According to r2SCAN+rVV10, a Ga dangling bond back-bonded to three N atoms near the interface of SiO₂ on the polar faces of GaN (0.7 Å into the GaN from interface 1, the Ga face, (0001), of GaN against SiO2, total charge 0, reaction: among the atoms of Ga-F + H2O, a step that breaks Ga-F, Ga-O and Ga-O and forms Ga-O, Ga-O and Ga-F) (remark: one path at one site in one model; a more direct path may be much lower; not checked against measurements) has an ETS − EIS of 0.18 eV and an Ea,rev of 1.63 eV.